Simulation summary

## HfRhNiZn (I-4m2), (100) surface, 8.1 Å film
GGA-PBEsol results
work function: 4.33 eV

## Y$_{3}$Sc$_{7}$ (C2/m)
GGA-PBEsol results
E$_{f}$: 0.06 eV/atom

## Ti$_{3}$TaGe$_{2}$Si$_{6}$ (C222)
r²SCAN results
length of lattice vector a: 8.360 angstrom
length of lattice vector b: 8.606 angstrom
c-axis length: 4.843 angstrom

## Sc5ZrRu6 (C2/m), Y substituting for Sc (site 3 of 3), 1 in 10
SOGGA results
density of states within about 0.4 eV of the Fermi energy: 0.863 states/eV per atom